DFT results

ScIrSi (space group Pnma) was studied in r2SCAN meta-GGA, where its V/N equals 15.9 A^3/atom.

Within r2SCAN+U, Mn2CoZnMgLiO8 (space group Pmn21) is found to have a bulk modulus of 160 GPa.

rock-salt AgI was studied in r2SCAN meta-GGA, where its ρ equals 6.78 g/cm3, its energy above the convex hull of competing phases equals 40 meV atom⁻¹ and its cohesive energy equals 2.33 eV atom⁻¹. Experiment gives AgI (iodargyrite, P63mc) a density of 5.69 g/cm³ (measured specific gravity). Experiment gives AgI (phase not stated) a cohesive energy of 109 kcal/mol.

Within r2SCAN meta-GGA, Mn3SrS4 (space group P2/c) is found to have a ρ of 3.32 g/cm3 and a cohesive energy of 4.27 eV atom⁻¹.